DFT results

| Compound | Symmetry | Case | Functional | Frequency below which phonons contribute 50% of κ_L [cm-1] | Frequency below which phonons contribute 90% of κ_L [cm-1] |
|---|---|---|---|---|---|
| Ag2In2Te3S | No. 5 | calculated at 300 K | r²SCAN+rVV10 | 17 | 67 |
| AlB2-type ScB2 | No. 191 | calculated at 300 K | DFT (r2SCAN) | 154 | 439 |
| magnesium manganese oxide Mg6MnO8 | No. 225 | calculated at 300 K | r²SCAN+U | 113 | 346 |
| wurtzite-stannite Cu2ZnGeS4 | No. 31 | calculated at 600 K | DFT (r2SCAN) | 40 | 71 |
| vanadium bromide VBr2 | No. 164 | calculated at 600 K | r²SCAN+U+rVV10 | 61 | 101 |
| copper uranium oxide CuUO4 | No. 14 | calculated at 600 K | DFT (r2SCAN) | 57 | 191 |
| lithium tantalum niobium oxide Li4TaNb3O12 | No. 146 | calculated at 600 K | DFT (r2SCAN) | 78 | 288 |
| calcium molybdenum oxide Ca3MoO6 | No. 14 | calculated at 300 K | DFT (r2SCAN) | 66 | 293 |
| strontium zinc nitride SrZn2N2 | No. 164 | calculated at 300 K | DFT (r2SCAN) | 84 | 172 |
| kotulskite (PdTe) | P63/mmc | at 300 K | DFT (r2SCAN) | 46 | 102 |
| AgHfO(PO4) | No. 15 | calculated at 300 K | DFT (r2SCAN) | 111 | 625 |
| ZnNiFe4O8 | R3m | at 600 K | r²SCAN+U | 66 | 156 |
| zinc-blende BePo | - | calculated at 300 K | DFT (r2SCAN) | 58 | 92 |
| K5Pr4Si4O16F | I-4 | at 300 K | DFT (r2SCAN) | 53 | 126 |
| orthorhombic MgSiO3 perovskite | - | calculated at 300 K | DFT (r2SCAN) | 131 | 399 |
| α-PbO2 | Pbcn | at 300 K | DFT (r2SCAN) | 52 | 186 |
| Bi2Ge3Te6 | R3m | at 600 K | r²SCAN+rVV10 | 42 | 103 |
| Sr3BCNCl2 | No. 62 | calculated at 600 K | DFT (r2SCAN) | 69 | 223 |
| Mg2Ga2Te2S3 | No. 164 | calculated at 300 K | r²SCAN+rVV10 | 57 | 108 |
| w-AlN | - | calculated at 600 K | DFT (r2SCAN) | 204 | 417 |
| sigma-phase Nb2Al | - | calculated at 300 K | DFT (r2SCAN) | 80 | 129 |
| Zn3CrN4 | Pmn21 | at 600 K | DFT (r2SCAN) | 59 | 108 |
| Cu3VTeS3 | No. 160 | calculated at 300 K | DFT (r2SCAN) | 43 | 67 |
| zinc manganese tin oxide ZnMnSnO4 | No. 91 | calculated at 300 K | r²SCAN+U | 49 | 95 |
| HfH2S | No. 160 | calculated at 300 K | DFT (r2SCAN) | 84 | 140 |
| intermetallic BaSr2Bi2 | No. 164 | calculated at 600 K | r²SCAN+rVV10 | 26 | 56 |
| LuCuO2 | P63/mmc | at 600 K | DFT (r2SCAN) | 47 | 131 |
| MgMnB2O5 | No. 2 | calculated at 300 K | r²SCAN+U | 78 | 229 |
| LiSr4Si4N8F | P4nc | at 600 K | DFT (r2SCAN) | 66 | 395 |
| silver tantalum oxide Ag2Ta4O11 | No. 167 | calculated at 300 K | DFT (r2SCAN) | 88 | 417 |
| Ba2Mn2As2O | No. 12 | calculated at 300 K | DFT (r2SCAN) | 48 | 103 |
| magnesium chromium selenide MgCr5Se8 | No. 216 | calculated at 300 K | DFT (r2SCAN) | 44 | 107 |